Calculated properties

compound, space group, system, theory, remark, result
tetragonal ordered AlP0.5As0.5, #115, -, DFT-PBEsol, -, lattice constant a 3.945 Å; lattice constant c 5.580 Å
monoclinic ordered TiSi0.5Ge0.5, #11, "(010) face, d_slab = 5.4 Å", PET-MAD-S 1.6 (machine-learned potential), -, surface energy 1.80 J/m²
SrAs2O6, P-31m, "(11-20) surface, 9.8 Å film", DFT-PBE, doubtful: it includes the strain energy of another functional's geometry, surface energy 0.74 J/m²
orthorhombic ZnSiN2, #33, "(100) face, d_slab = 7.9 Å", DFT-PBE, doubtful: it includes the strain energy of another functional's geometry, surface energy 1.88 J/m²